First-principles data

When triclinic ordered Cu$_2$ZnSiSe$_{2.5}$S$_{1.5}$ (P1) (+6.75% shear strain between [001] and [100]) is calculated with evGW0@PBEsol, the calculated minimum direct band gap is 1.760 eV.